When the reaction O-Sn(NMe2)3* + H → O-Sn(NMe2)2(NMeCH2)* + H2 (hydrogen abstraction by a radical; following O-H* + Sn(NMe2)4 → O-Sn(NMe2)3* + HNMe2; the grafted Sn is bonded to one O of the surface) on α-cristobalite SiO2(101) with 4.9 single silanols per nm² (1.63 nm² cell) is calculated with HSE06-D3(BJ)//r2SCAN+rVV10 (remark: not checked against measurements; no saddle was found), the energetic span δE, max(E_j − E_i) with state j after state i, desorption included is 0.05 eV. When the etch step (*Si)GeCl3 + Cl(g) → *Si• + GeCl4(g) (Cl• breaking the last Ge-Si back bond, from the Ge side) on Si(111) capped by a monolayer of H, one on each topmost Si (in-plane supercell area: 1.15 nm2) is calculated with HSE06-D3(BJ)//r2SCAN+rVV10 with a CCSD(T) cluster correction (remark: this method missed its lab check on barriers; its electronic state is in doubt; semilocal DFT tends to lower or remove radicals' barriers; the saddle covers only a later part of the step), the highest overall barrier between any state and a later state, with the desorption step counted is 0.44 eV.